Calculated properties

[DFT (r2SCAN)] Pb4Cd2Se5Te (space group P-3m1): electron effective mass = 0.17 electron masses